Simulation summary

PBEsol+D3 gives orthorhombic AlGa$_{2}$In$_{3}$Sb$_{6}$ in C222 (remark: doubtful: it includes the strain energy of another functional's geometry) a formation energy of -0.09 eV per atom.
DFT (LDA) gives cubic CrMn$_{2}$Ni in Fm$\bar{3}$m ((001) biaxial strain, ε = +3.6%) (remark: doubtful) a volume of 10.8 Å³ per atom.
DFT-r2SCAN gives tetragonal silver perrhenate (AgReO$_{4}$) in I$\bar{4}$ a calculated smallest direct gap of 3.056 eV.
DFT-r2SCAN predicts that cubic BNbO$_{4}$ in F$\bar{4}$3m has a lowest optical phonon at the zone centre (negative if imaginary) of -30.42 cm⁻¹, a mean electronic relative permittivity of 2.697, a long-wavelength refractive index (mean over directions) of 1.642 and a birefringence (extraordinary less ordinary index) of 0.000.
DFT-HSE06 gives hexagonal Nb$_{5}$Ti in P$\bar{6}$m2 a volume of 18.0 Å³ per atom.
DFT-PBEsol predicts that In4AlPAs4 in Imm2 (at 1.5 GPa) (remark: without LO-TO splitting) has a highest zone-center phonon frequency of 353 cm⁻¹.
DFT-PBEsol gives tetragonal AsCu$_{2}$LaP in I4mm a density of states within about 0.2 eV of the Fermi level of 0.337 states/eV per atom, a shear modulus (Hill average) of 46.29 GPa, a Young's modulus (Hill average) of 121.2 GPa, an elastic constant C11 of 199.4 GPa, an elastic constant C12 of 49.02 GPa and an elastic constant C13 of 82.88 GPa.
MS2 gives tetragonal Sc$_{3}$Sn$_{2}$Zr in P$\bar{4}$m2 a density of states within about 0.2 eV of the Fermi level of 0.771 states/eV per atom.
DFT-PBEsol gives tetragonal LaNiP$_{2}$Ru in I$\bar{4}$m2 a formation energy of -1.02 eV per atom.
WC gives defect chalcopyrite zinc aluminum selenide (remark: doubtful: it includes the strain energy of another functional's geometry) a formation energy of -0.80 eV per atom.
DFT (LDA) predicts that tetragonal Al$_{4}$AsP$_{3}$ in I$\bar{4}$2m (+2.4% [001] uniaxial strain) has an energy relative to the unstrained cell of 3.117 meV/atom and a uniaxial stress, positive in tension of 2.099 GPa.
DFT-HSE06 predicts that cubic AuRuZn$_{2}$ in Fm$\bar{3}$m (remark: without LO-TO splitting) has a highest zone-center phonon frequency of 201 cm⁻¹.
DFT-r2SCAN predicts that trigonal TiZn$_{2}$ in P$\bar{3}$m1 has a density of 6.729 g/cm³, a mean distance to the nearest neighbour of 2.641 Å, a lattice constant a of 4.320 Å, a lattice constant c of 5.456 Å and a mean distance from the Ti site to its 14 nearest neighbours of 2.856 Å.
PET-MAD-S 1.6 (machine-learned potential) predicts that trigonal NiO$_{6}$SeSr in P312 has a volume of 12.3 Å³ per atom.
DFT-PBEsol gives orthorhombic MoRh$_{2}$W$_{3}$ in Fmm2 a longitudinal speed of sound in a polycrystal of 5.261 km/s, a transverse speed of sound in a polycrystal of 2.478 km/s and an elastic Debye temperature of 333.3 K.
DFT-r2SCAN predicts that orthorhombic BeCd$_{3}$Se$_{2}$Te$_{2}$ in Pmm2 (lattice parameters set to BeMg$_{3}$Se$_{2}$Te$_{2}$ values) (remark: doubtful) has a mean electronic relative permittivity of 6.931 and a long-wavelength refractive index (mean over directions) of 2.633.
DFT-r2SCAN predicts that monoclinic cesium ozonide (CsO$_{3}$) in P2$_{1}$ has a density of 3.807 g/cm³, a mean distance to the nearest neighbour of 1.778 Å, a lattice constant a of 4.450 Å, a lattice constant b of 5.760 Å, a lattice constant c of 6.232 Å and a β of the conventional cell of 98.86 °.
SOGGA11 predicts that In2AlGa3N6 in P1 has a formation energy of -0.26 eV per atom.
SevenNet-l3i5 (machine-learned potential) predicts that monoclinic AlN$_{2}$Sc in C2/m ((100) biaxial strain, ε = +1.5%) has a volume of 10.4 Å³ per atom.
AM05 predicts that BaCaBeSb2 in Cmc21 has a volume of 29.2 Å³ per atom.
HISS predicts that rhombohedral NaRhS$_{2}$ in R$\bar{3}$m (remark: without LO-TO splitting) has a highest zone-center phonon frequency of 345 cm⁻¹.
HISS gives Zn2Cu in P4/nmm (-3.6% biaxial strain in the (001) plane, other dimensions held) a calculated band gap of 0.00 eV.
DFT-r2SCAN predicts that rhombohedral Ca$_{2}$Co$_{3}$Zn in R$\bar{3}$m has a volume of 16.6 Å³ per atom.
DFT (LDA) predicts that stannite Cu$_{2}$HgSiTe$_{4}$ (+1.6% [100] uniaxial strain) has an energy relative to the unstrained cell of 0.942 meV/atom and a uniaxial stress, positive in tension of 0.712 GPa.